First-principles data

Compound; Symmetry; Method; Remark; In8Sb7As–Al8Sb7As mixing energy (Fmm2 endmembers as reference) [meV atom⁻¹]
Al7InSb7As; No. 8; LAK; doubtful: it includes the strain energy of another functional's geometry; 3.452